Simulation summary

LaHfCuAs<sub>3</sub> (P2<sub>1</sub>/m)
functional: DFT-r2SCAN
absorption of a small sphere in water (400 to 700 nm): 14 μm²/μm³
absorption of a small sphere in water (700 to 1350 nm): 6.0 μm²/μm³

SrMgZnSn<sub>2</sub> (P4/nmm)
functional: DFT-r2SCAN
absorption of a small sphere in water (400 to 700 nm): 11 μm²/μm³
absorption of a small sphere in water (700 to 1350 nm): 7.2 μm²/μm³

PdCuZnGa (F-43m)
functional: DFT-r2SCAN
absorption of a small sphere in water (400 to 700 nm): 30 μm²/μm³
absorption of a small sphere in water (700 to 1350 nm): 0.79 μm²/μm³

CaYIn<sub>6</sub> (P4/mmm)
functional: DFT-r2SCAN
absorption of a small sphere in water (400 to 700 nm): 12 μm²/μm³
absorption of a small sphere in water (700 to 1350 nm): 2.6 μm²/μm³

Y<sub>3</sub>NS<sub>2</sub> (P-3m1)
functional: DFT-r2SCAN
absorption of a small sphere in water (400 to 700 nm): 43 μm²/μm³
absorption of a small sphere in water (700 to 1350 nm): 6.5 μm²/μm³

Fe<sub>2</sub>Rh<sub>5</sub>Cu (I4/mmm)
functional: DFT-r2SCAN
absorption of a small sphere in water (400 to 700 nm): 9.5 μm²/μm³
absorption of a small sphere in water (700 to 1350 nm): 2.7 μm²/μm³

Th<sub>3</sub>Bi<sub>2</sub>N<sub>2</sub> (C2/m)
functional: r2SCAN+rVV10
absorption of a small sphere in water (400 to 700 nm): 8.2 μm²/μm³
absorption of a small sphere in water (700 to 1350 nm): 2.3 μm²/μm³

SmAuBi<sub>2</sub> (P4/nmm)
functional: r2SCAN+rVV10
absorption of a small sphere in water (400 to 700 nm): 13 μm²/μm³
absorption of a small sphere in water (700 to 1350 nm): 3.8 μm²/μm³

Ca<sub>4</sub>Pd<sub>2</sub>Zn<sub>3</sub> (C2/m)
functional: DFT-r2SCAN
absorption of a small sphere in water (400 to 700 nm): 41 μm²/μm³
absorption of a small sphere in water (700 to 1350 nm): 4.8 μm²/μm³

Y<sub>2</sub>IrZn (Amm2)
functional: DFT-r2SCAN
absorption of a small sphere in water (400 to 700 nm): 19 μm²/μm³
absorption of a small sphere in water (700 to 1350 nm): 5.1 μm²/μm³

HfPd5Ag2 (I4/mmm)
functional: DFT-r2SCAN
absorption of a small sphere in water (400 to 700 nm): 12 μm²/μm³
absorption of a small sphere in water (700 to 1350 nm): 4.0 μm²/μm³

LaNiO3 (I4/mcm)
functional: r2SCAN+U
absorption of a small sphere in water (400 to 700 nm): 17 μm²/μm³
absorption of a small sphere in water (700 to 1350 nm): 18 μm²/μm³

Ca<sub>3</sub>Ni<sub>4</sub>Al<sub>7</sub> (C2/m)
functional: DFT-r2SCAN
absorption of a small sphere in water (400 to 700 nm): 19 μm²/μm³
absorption of a small sphere in water (700 to 1350 nm): 4.7 μm²/μm³

Zr<sub>5</sub>H<sub>8</sub> (I4/m)
functional: DFT-r2SCAN
absorption of a small sphere in water (400 to 700 nm): 19 μm²/μm³
absorption of a small sphere in water (700 to 1350 nm): 6.2 μm²/μm³

LaCoPN (P4/nmm)
functional: DFT-r2SCAN
absorption of a small sphere in water (400 to 700 nm): 9.1 μm²/μm³
absorption of a small sphere in water (700 to 1350 nm): 11 μm²/μm³

Pd<sub>2</sub>Be (I4/mmm)
functional: DFT-r2SCAN
absorption of a small sphere in water (400 to 700 nm): 20 μm²/μm³
absorption of a small sphere in water (700 to 1350 nm): 5.3 μm²/μm³

Y<sub>3</sub>Ti<sub>3</sub>Rh<sub>9</sub>Si<sub>2</sub> (P-62m)
functional: DFT-r2SCAN
absorption of a small sphere in water (400 to 700 nm): 12 μm²/μm³
absorption of a small sphere in water (700 to 1350 nm): 4.5 μm²/μm³

Sr<sub>2</sub>Au<sub>3</sub>Al<sub>4</sub>Si (P-4m2)
functional: DFT-r2SCAN
absorption of a small sphere in water (400 to 700 nm): 21 μm²/μm³
absorption of a small sphere in water (700 to 1350 nm): 5.0 μm²/μm³

Ca<sub>2</sub>AuZn<sub>7</sub> (P-4m2)
functional: DFT-r2SCAN
absorption of a small sphere in water (400 to 700 nm): 27 μm²/μm³
absorption of a small sphere in water (700 to 1350 nm): 2.7 μm²/μm³

Eu<sub>4</sub>Bi<sub>2</sub>O (I4/mmm)
functional: r2SCAN+rVV10
absorption of a small sphere in water (400 to 700 nm): 10 μm²/μm³
absorption of a small sphere in water (700 to 1350 nm): 6.0 μm²/μm³

Sc4CBr4Cl (C2/m)
functional: r2SCAN+rVV10
absorption of a small sphere in water (400 to 700 nm): 16 μm²/μm³
absorption of a small sphere in water (700 to 1350 nm): 10 μm²/μm³

ScPd9In2 (P4/mmm)
functional: DFT-r2SCAN
absorption of a small sphere in water (400 to 700 nm): 14 μm²/μm³
absorption of a small sphere in water (700 to 1350 nm): 5.3 μm²/μm³

Ta<sub>2</sub>Mo (Cmcm)
functional: DFT-r2SCAN
absorption of a small sphere in water (400 to 700 nm): 13 μm²/μm³
absorption of a small sphere in water (700 to 1350 nm): 4.8 μm²/μm³

Ba3Rh4Sn4 (I-43m)
functional: DFT-r2SCAN
absorption of a small sphere in water (400 to 700 nm): 19 μm²/μm³
absorption of a small sphere in water (700 to 1350 nm): 7.8 μm²/μm³